## cubic carbon (Fd-3m, cubic), (111)[11-2] shear superimposed on a constant hydrostatic tensile stress of 2 GPa, other stress components relaxed, stress and strain relative to the hydrostatic state
r2SCAN meta-GGA results
shear-induced dilatation at 1.4% shear strain: 0.0 %
shear-induced dilatation at 3.5% shear strain: 0.0 %
shear-induced dilatation at 7% shear strain: 0.1 %
shear-induced dilatation at 10.5% shear strain: 0.3 %
shear-induced dilatation at 14% shear strain: 0.5 %
shear-induced dilatation at 17.5% shear strain: 0.8 %

## hexagonal gallium(III) nitride (P6_3mc, hexagonal), wurtzite, (11-20)[0001] shear, all other stress components relaxed
r2SCAN meta-GGA results
shear-induced dilatation at 1.4% shear strain: 0.0 %
shear-induced dilatation at 3.5% shear strain: 0.0 %
shear-induced dilatation at 7% shear strain: -0.1 %
shear-induced dilatation at 10.5% shear strain: -0.2 %
shear-induced dilatation at 14% shear strain: -0.4 %
shear-induced dilatation at 17.5% shear strain: -0.6 %

## cubic cobalt disilicide (Fm-3m, cubic), CaF2 prototype, tensile axis ∥ [100], constant hydrostatic P = 4 GPa, other σij relaxed, σ = ε = 0 under pressure alone
r2SCAN meta-GGA results
remark: run without spin, though a magnetic state lies lower at the highest stress
volumetric strain at a tensile strain of 1%: 0.2 %
volumetric strain at a tensile strain of 2.5%: 0.6 %
volumetric strain at a tensile strain of 5%: 1.2 %
volumetric strain at a tensile strain of 7.5%: 1.8 %
volumetric strain at a tensile strain of 10%: 2.5 %
volumetric strain at a tensile strain of 12.5%: 3.1 %

## MoSi2 (I4/mmm), C11b structure, in shear on (110) along [1-11], other stresses relaxed
r2SCAN meta-GGA results
shear-induced dilatation at 1.4% shear strain: 0.0 %
shear-induced dilatation at 3.5% shear strain: 0.1 %
shear-induced dilatation at 7% shear strain: 0.3 %
shear-induced dilatation at 10.5% shear strain: 0.7 %
shear-induced dilatation at 14% shear strain: 1.2 %
shear-induced dilatation at 17.5% shear strain: 1.8 %

## cubic carborundum (F-43m, cubic), tensile axis ∥ [100], all other σij = 0
r2SCAN meta-GGA results
volumetric strain at a tensile strain of 30%: 26.0 %
volumetric strain at a tensile strain of 32.5%: 29.2 %
volumetric strain at a tensile strain of 35%: 31.7 %
volumetric strain at a tensile strain of 37.5%: 34.7 %
volumetric strain at a tensile strain of 40%: 36.1 %

## HfO2 (P21/c), baddeleyite structure, axes a < b < c, β = 100°, in shear on (110) along [001], other stresses relaxed
r2SCAN meta-GGA results
shear-induced dilatation at 13.6% shear strain: 0.3 %

## cubic molybdenum (Im-3m, cubic), (001)[100] shear loading, all other σij = 0
r2SCAN meta-GGA results
shear-induced dilatation at 1.4% shear strain: 0.0 %
shear-induced dilatation at 3.5% shear strain: 0.1 %
shear-induced dilatation at 7% shear strain: 0.2 %
shear-induced dilatation at 10.5% shear strain: 0.5 %
shear-induced dilatation at 14% shear strain: 0.9 %
shear-induced dilatation at 17.5% shear strain: 1.4 %

## elemental silicon (Fd-3m, cubic), ordered alloy with Sn substituting for 1 of 8 Si atoms, charge-neutral Si7Sn cell with P-43m symmetry, under [111] uniaxial tensile stress, remaining stresses zero
r2SCAN meta-GGA results
volumetric strain at a tensile strain of 15%: 11.2 %
volumetric strain at a tensile strain of 17.5%: 13.3 %
volumetric strain at a tensile strain of 20%: 15.4 %
volumetric strain at a tensile strain of 22.5%: 17.5 %

## cubic metallic rhodium (Fm-3m, cubic), compressed along the [100] axis, cell otherwise free to relax
r2SCAN meta-GGA results
remark: past the first instability in r2SCAN
volumetric strain (expansion positive) under 12% compressive strain: -2.2 %
volumetric strain (expansion positive) under 13% compressive strain: -2.0 %
volumetric strain (expansion positive) under 14% compressive strain: -1.6 %

## cubic germanium (Fd-3m, cubic), uniaxial tension along [100] superimposed on a constant hydrostatic tensile stress of 2 GPa, other stress components relaxed, stress and strain relative to the hydrostatic state
r2SCAN meta-GGA results
volumetric strain at a tensile strain of 1%: 0.5 %
volumetric strain at a tensile strain of 2.5%: 1.4 %
volumetric strain at a tensile strain of 5%: 2.9 %
volumetric strain at a tensile strain of 7.5%: 4.5 %
volumetric strain at a tensile strain of 10%: 6.4 %
volumetric strain at a tensile strain of 12.5%: 8.3 %

## trigonal silicon dioxide (P3_121, trigonal), α-quartz-type, under isotropic tensile stress
r2SCAN meta-GGA results
remark: the structure may change to another form before the highest stress
ΔV/V0 at an average linear strain of 10%: 33.1 %
ΔV/V0 at an average linear strain of 12%: 40.5 %
ΔV/V0 at an average linear strain of 14%: 48.1 %
ΔV/V0 at an average linear strain of 16%: 56.1 %
ΔV/V0 at an average linear strain of 18%: 64.3 %
ΔV/V0 at an average linear strain of 18.5%: 66.4 %

## cubic wolfram (Im-3m, cubic), under uniaxial strain perpendicular to (100), in-plane lattice parameters fixed
r2SCAN meta-GGA results
remark: past the first instability in r2SCAN
volumetric strain at a tensile strain of 36%: 36.0 %

## orthorhombic nickel monosilicide (Pnma, orthorhombic), MnP-type phase, cell edges b < a < c, stretched along [011] with zero transverse and shear stresses
r2SCAN meta-GGA results
remark: the structure may change to another form before the highest stress; past the peak, where the crystal may have given way
volumetric strain at a tensile strain of 19.7%: 6.6 %

## hexagonal tantalum mononitride (P-6m2, hexagonal), WC prototype, uniaxial deformation normal to the (11-20) plane, zero transverse strain
r2SCAN meta-GGA results
volumetric strain at a tensile strain of 1.2%: 1.2 %
volumetric strain at a tensile strain of 3%: 3.0 %
volumetric strain at a tensile strain of 6%: 6.0 %
volumetric strain at a tensile strain of 9%: 9.0 %
volumetric strain at a tensile strain of 12%: 12.0 %
volumetric strain at a tensile strain of 15%: 15.0 %

## cubic tantalum metal (Im-3m, cubic), tensile axis ∥ [111], all other σij = 0
r2SCAN meta-GGA results
remark: the structure may change to another form before the highest stress
volumetric strain at a tensile strain of 9.4%: 2.6 %
volumetric strain at a tensile strain of 10%: 2.7 %
volumetric strain at a tensile strain of 12.5%: 3.4 %
volumetric strain at a tensile strain of 15%: 4.4 %
volumetric strain at a tensile strain of 17.5%: 5.5 %
volumetric strain at a tensile strain of 20%: 6.7 %

## aluminium nitride (P6_3mc, hexagonal), ordered alloy with B substituting for 1 of 8 Al atoms, wurtzite, charge-neutral Al7BN8 supercell, space group P3m1, uniaxial tension along [0001], other stress components relaxed
r2SCAN meta-GGA results
volumetric strain at a tensile strain of 8.8%: 6.0 %

## cubic iridium (Fm-3m, cubic), isotropic in-plane tensile strain, (100) orientation, out-of-plane lattice spacing optimized
r2SCAN meta-GGA results
remark: past the first instability in r2SCAN
volume strain εV at 8% in-plane biaxial strain: 9.4 %
volume strain εV at 10% in-plane biaxial strain: 11.2 %
volume strain εV at 11.2% in-plane biaxial strain: 12.0 %
volume strain εV at 12% in-plane biaxial strain: 12.5 %
volume strain εV at 12.5% in-plane biaxial strain: 12.4 %
volume strain εV at 13% in-plane biaxial strain: 12.3 %